| Crystal | Space group | Case | lab value | Method | Remark | Result |
|---|---|---|---|---|---|---|
| Ag₂CdSnSeS₃ | Cm, no. 8 | - | - | BSE on r2SCAN | - | X-ray linear dichroism (XLD) at the sulfur K edge 0.22 Mb; BSE core-exciton binding energy of the first S K-edge peak -0.3 eV |
| In₂SnSe | I-42d, no. 122 | - | - | Boltzmann equation in the hybrid HSE06 | - | proportion of lattice thermal conductivity due to interband phonon tunnelling at 300 K (Boltzmann transport, HSE06) 2.78 %; mean relative phonon linewidth at 300 K (BTE, HSE06) 2.07 % |
| orthorhombic zinc silicon nitride | Pna2₁, no. 33 | - | - | DFT-HSE06 | - | net magnetization 0.00 μB per atom |
| SrMgIn₂ | Pnma, no. 62 | - | - | r2SCAN+rVV10 | - | density ρ 5.16 g cm⁻³; signed distance to the hull of all other phases (positive above) 20 meV atom⁻¹; cohesive energy E_c 2.71 eV/atom; N(E_F) 0.31 per eV per atom |
| Mg₂Te₃O₈ | C2/c, no. 15 | - | - | DFT-HSE06 | - | net magnetization 0.00 μB per atom |
| LiHfSe₂ | P-3m1, no. 164 | - | - | r2SCAN+rVV10 | - | modulus of elasticity in shear 42 GPa; elastic modulus (E) 103 GPa |
| Rb2C2O4 | Pbam | - | - | Boltzmann equation in r2SCAN | - | average frequency-normalised phonon linewidth at 300 K (Boltzmann transport, r2SCAN) 19.51 % |
| MgHg4S5 | I-4m2 | (001) surface | - | DFT-r2SCAN | may be polar | specific surface energy 1.35 J/m^2 |
| AgCuZnGeTe₄ | I-4, no. 82 | - | - | DFT-HSE06 | - | calculated direct gap E_g^dir 1.01 eV; density ρ 5.85 g cm⁻³; signed distance to the hull of all other phases (positive above) -3 meV atom⁻¹ |
| (111) filled skutterudite SrFe₄Sb₁₂ surface | - | - | - | DFT-r2SCAN | - | specific surface energy 0.87 J/m^2 |
| HfSnO₄ | Cmmm, no. 65 | temperature: 300 | - | DFT-PBEsol | - | κ_L in the highest-conductivity direction (BTE, PBEsol, 300 K) 40.95 W/m·K; κ_l,avg (300 K, isotopically pure, BTE, PBEsol) 29.46 W/m·K; proportion of heat-carrying phonon scattering caused by 4-phonon interactions at 300 K (Peierls-Boltzmann equation, DFT-PBEsol) 4.1 %; thermal-conductivity-weighted median phonon mean free path Λ_50 at 300 K (Boltzmann transport, PBEsol) 66.8 nm; a-axis lattice thermal conductivity at 300 K (BTE, PBEsol) 23.45 W/m·K; PBEsol phonon thermal conductivity in the b direction at 300 K from Boltzmann transport theory 22.49 W/m·K |
| AlSb | P63/mmc | - | AlSb (F-43m): cohesive energy = 3.6 eV per atom; AlSb (cubic, F-43m): density = 4.26 g/cm³ (298 K) | r2SCAN+rVV10 | - | density ρ 5.34 g cm⁻³; signed distance to the hull of all other phases (positive above) 248 meV atom⁻¹; cohesive energy E_c 3.26 eV/atom; N(E_F) 0.32 per eV per atom |